DFT results

| Formula | Space group | System | Method | Remark | Result | measured |
|---|---|---|---|---|---|---|
| Mo₂NbTi | C2/m | neutral Ti antisite on the Mo site, 32-site supercell, all Δμ = 0 relative to the elemental phases | PET-OMat-S (machine-learned potential) | - | ΔEf 0.1 eV | - |
| Sn₂Hf₂S₇Se | Cm | neutral Sn antisite on the Hf site, 24-atom simulation cell | r2SCAN meta-GGA | - | theoretical largest gap near EF 0.707 eV; theoretical HOMO-LUMO gap 0.707 eV | - |
| Ga₃PtY | I-4m2 | (100) facet, slab thickness = 4.1 Å | r2SCAN meta-GGA | - | average DOS within approximately ±0.2 eV of the Fermi level 0.650 states/eV per atom | - |
| Al₂AgCo | P4/mmm | Ag-site Cu, -3% biaxial strain in the (001) plane (indexed on the ordered cell), 1 in 8 | AM05 | doubtful: it includes the strain energy of another functional's geometry | energy of substitution -0.1 eV | - |
| ordered PtS₀.₅Se₁.₅ | P3m1 | - | optB88-vdW | - | average DOS within approximately ±0.4 eV of the Fermi level 0.224 states/eV per atom | - |
| Sn₂GeSTe₂ | P3m1 | (11-20) facet, slab thickness = 8.4 Å | r2SCAN meta-GGA | - | conduction band minimum below the vacuum level 4.0 eV | - |
| In₂Ni | Fm-3m | neutral In vacancy defect, 24-atom simulation cell | r2SCAN meta-GGA | - | avg. 1NN radial relaxation around the defect (+ outward, − inward) 0.072 Å; largest host-atom relaxation distance 0.106 Å | - |
| CdS | - | thin film exposing the (11-20) face, approximately 8 Å thick, with Te on the outermost S sites | DFT-LDA | - | theoretical bandgap energy 1.6 eV | - |
| CoFe₄ | C2/m | (100) facet, slab thickness = 10.5 Å | RPBE | doubtful | vacuum work function 4.4 eV | - |
| ordered Hf₀.₅Ti₀.₅Si₂ | Amm2 | - | GGA-PBE | - | average DOS within approximately ±0.4 eV of the Fermi level 0.267 states/eV per atom | - |
| dhcp Cu | - | (0001) facet, slab thickness = 10.4 Å | MS2 | doubtful: the k-mesh, or the interpolation on it, may be too coarse | vacuum work function 5.0 eV | Cu (fcc, Fm-3m): work function = 4.6 eV |
| FeSb2 | Pnnm | (010) surface, 9.8 Å film | GGA-PBE | - | average DOS within approximately ±0.2 eV of the Fermi level 0.786 states/eV per atom; spin polarization near EF -34.39 %; largest on-site spin moment 2.010 μ_B | - |